Simulation summary

Bi<sub>2</sub>BaLi<sub>4</sub> [R-3m, No. 166]
functional: HSEsol
formation energy: -0.82 eV/atom

spinel Al<sub>2</sub>MgS<sub>4</sub>
functional: r2SCAN, on the structure from HSEsol
electronic permittivity in r2SCAN: 5.09